Formula, Symmetry, Case, Method, Bulk modulus K [GPa], experiment
GeNiPtSi, P4mm, -, PET-OMat-S (machine-learned potential), 149, -
Ne, Fm-3m, at 4 GPa, rVV10, 25, "Ne (solid, Fm-3m) at ambient pressure: bulk modulus 1.08 GPa"
intermetallic MnIrCoSn, F-43m, -, MACE-MPA-0 (machine-learned potential), 188, -
intermetallic NbW4Mo, C2/m, -, r2SCAN, 288, -